According to r2SCAN+D3(BJ)-ATM, a (100)-oriented CaPt₂GaSi surface (space group P4/nmm) (6.2 Å film) has a work function of 3.97 eV.